Calculated properties

[r2SCAN] Ti2AlC [P63/mmc]: theoretical density = 4.03 g/cm3, energy relative to the most stable decomposition products = 24 meV/atom, cohesive energy (E_coh) = 5.91 eV atom⁻¹, density of states at the Fermi level = 0.33 per eV per atom [expt.: Ti2AlC (211 MAX phase, P63/mmc): density = 4.1 g/cm³]
[r2SCAN] LuNi₂Cd [Fm-3m, #225]: theoretical density = 10.51 g/cm3, energy relative to the most stable decomposition products = 145 meV/atom, cohesive energy (E_coh) = 3.88 eV atom⁻¹, density of states at the Fermi level = 0.67 per eV per atom
[vdW-DF-cx] AcBr₂F [R3m, #160]: theoretical density = 5.83 g/cm3, energy relative to the most stable decomposition products = 11 meV/atom
[r2SCAN] Li₅Ni₄AlTi₂O₁₂ [C2, #5]: theoretical density = 4.72 g/cm3, energy relative to the most stable decomposition products = 30 meV/atom, cohesive energy (E_coh) = 5.35 eV atom⁻¹
[r2SCAN] ordered Hg₀.₁₂₅Zn₀.₈₇₅Se₀.₅S₀.₅ [P-42m, #111]: theoretical density = 5.24 g/cm3, energy relative to the most stable decomposition products = 23 meV/atom, cohesive energy (E_coh) = 2.86 eV atom⁻¹
[r2SCAN+D4] Hf2C [R-3m]: theoretical density = 12.56 g/cm3, density of states at the Fermi level = 0.646 per eV per atom
[r2SCAN+rVV10] BPH₄ [P3₁, #144]: theoretical density = 1.11 g/cm3, energy relative to the most stable decomposition products = 21 meV/atom, cohesive energy (E_coh) = 3.35 eV atom⁻¹
[r2SCAN+rVV10] VAsO₃ [R-3, #148]: theoretical density = 4.42 g/cm3, energy relative to the most stable decomposition products = 25 meV/atom, cohesive energy (E_coh) = 5.31 eV atom⁻¹